First-principles data

crystal	case	theory	remark	result
H-terminated Si(100)-(2×1) with one H per dimer atom	reaction Si-H* + Si2Cl6 → Si-Cl* + SiH(SiCl3)Cl2 (ligand's swap with surface hydrogen; SiCl3 = trichlorosilyl), simulation cell of area 1.18 nm²	transition-state theory on RPBE//r²SCAN+rVV10	not checked against measurements	log10 of the number of barrier crossings per second per free site from the gas at 1 Torr and 100 °C -28.4; log10 of the number of barrier crossings per second per free site from the gas at 1 Torr and 200 °C -22.3; log10 of the number of barrier crossings per second per free site from the gas at 1 Torr and 300 °C -18.3; log10 of the number of barrier crossings per second per free site from the gas at 1 Torr and 400 °C -15.5
F-terminated α-cristobalite SiO2(101) (4.9 F nm⁻²)	etch step (*O)2SiF2 + HCl(g) → (*O)SiClF2 + *OH (HCl breaking the Si-O back bond; once the site has reacted with 1 HF), in-plane cell area of 1.63 nm²	transition-state theory on HSE06-D3(BJ)//r²SCAN+rVV10 with a ωB97M-V cluster correction	r2SCAN+rVV10 missed its lab check on barriers	decadic logarithm of the barrier-crossing frequency per vacant site in s⁻¹ from the gas at 1 Torr and 25 °C -21.0; decadic logarithm of the barrier-crossing frequency per vacant site in s⁻¹ from the gas at 1 Torr and 250 °C -11.0; decadic logarithm of the barrier-crossing frequency per vacant site in s⁻¹ from the gas at 1 Torr and 600 °C -5.6; log10 of the rate constant in s⁻¹ for reaction from the adsorbed state at 25 °C -15.1; log10 of the rate constant in s⁻¹ for reaction from the adsorbed state at 250 °C -4.1
(0001)-oriented β-Si3N4 covered by OH and NH species at respective areal densities of 6.0 and 6.0 per nm²	etch step (*N)2(*NH)Si(OH) + HCl(g) → (*N)2(*NH)SiCl + H2O(g) (HCl replacing OH), in-plane cell area of 1.50 nm²	transition-state theory on rev-vdW-DF2//r²SCAN+rVV10	r2SCAN+rVV10 missed its lab check on barriers; a lower path may exist; the surface is metastable, as it has a lower form	decadic logarithm of the barrier-crossing frequency per vacant site in s⁻¹ from the gas at 1 Torr and 25 °C -23.5; decadic logarithm of the barrier-crossing frequency per vacant site in s⁻¹ from the gas at 1 Torr and 250 °C -12.4; decadic logarithm of the barrier-crossing frequency per vacant site in s⁻¹ from the gas at 1 Torr and 600 °C -6.4; log10 of the rate constant in s⁻¹ for reaction from the adsorbed state at 25 °C -18.7; log10 of the rate constant in s⁻¹ for reaction from the adsorbed state at 250 °C -5.4; log10 of the rate constant in s⁻¹ for reaction from the adsorbed state at 600 °C 1.7
Si0.5Ge0.5(100) 2×1 with a single Cl bonded to each dimer atom	etch step (*Ge)2GeCl2 + HCl(g) → (*Ge)GeCl3 + *GeH (HCl breaking the Ge-Ge back bond; once the site has reacted with 1 Cl2), at a site where one Ge atom starts bonded to Cl at 2.14, Cl at 2.25, Ge at 2.43, Ge at 2.53 Å, 1.22 nm² cell	transition-state theory on rev-vdW-DF2//r²SCAN+rVV10	r2SCAN+rVV10 missed its lab check on barriers; includes the strain of a crowded layer; one random arrangement of the alloy	common logarithm of the reaction frequency per free site in s⁻¹ at 25 °C, gas supplied at 1 Torr -9.9; common logarithm of the reaction frequency per free site in s⁻¹ at 250 °C, gas supplied at 1 Torr -4.2; common logarithm of the reaction frequency per free site in s⁻¹ at 600 °C, gas supplied at 1 Torr -1.0; log10 of the rate constant (s⁻¹) from the adsorbed state at 25 °C -5.4; log10 of the rate constant (s⁻¹) from the adsorbed state at 250 °C 2.2; log10 of the rate constant (s⁻¹) from the adsorbed state at 600 °C 6.2
vicinal 4H-SiC(000-1) surface with bilayer steps and H termination	reaction SiH4(g) + H* → SiH3* + H2(g) (exchange with a surface group; the molecule's Si atom gives one of its own H atoms to the leaving group, and takes the surface's) at a surface Si atom at a step's edge, surface supercell of 2.62 nm²	transition-state theory on r²SCAN+rVV10	not checked against measurements	log10 of the number of barrier crossings per second per free site from the gas at 1 Torr, 1100 °C -2.3; log10 of the number of barrier crossings per second per free site from the gas at 1 Torr, 1350 °C -0.9; log10 of the number of barrier crossings per second per free site from the gas at 1 Torr, 1600 °C 0.1
H-terminated Ge(100)-(2×1) (one H per dimer atom)	etch step (*Ge)GeF3 + HF(g) → *GeH + GeF4(g) (HF breaking the last Ge-Ge back bond; once the site has reacted with 2 HF), in-plane cell area of 1.28 nm²	transition-state theory on RPBE//r²SCAN+rVV10	r2SCAN+rVV10 missed its lab check on barriers; a lower path may exist	decadic logarithm of the barrier-crossing frequency per vacant site in s⁻¹ from the gas at 1 Torr and 25 °C -31.0; decadic logarithm of the barrier-crossing frequency per vacant site in s⁻¹ from the gas at 1 Torr and 250 °C -16.5; decadic logarithm of the barrier-crossing frequency per vacant site in s⁻¹ from the gas at 1 Torr and 600 °C -8.7
monolayer MoS2, with one top S in 16 missing	etch step CHF3(g) → CHF2 (on 1 S) + F (on 2 Mo) (CHF3 breaking its C-F bond), cell area 1.40 nm²	transition-state theory on r²SCAN+rVV10	not checked against measurements	common logarithm of the reaction frequency per free site in s⁻¹ at 25 °C, gas supplied at 1 Torr -19.4; common logarithm of the reaction frequency per free site in s⁻¹ at 250 °C, gas supplied at 1 Torr -9.9; common logarithm of the reaction frequency per free site in s⁻¹ at 600 °C, gas supplied at 1 Torr -4.6; log10 of the rate constant (s⁻¹) from the adsorbed state at 25 °C -12.8; log10 of the rate constant (s⁻¹) from the adsorbed state at 250 °C -2.0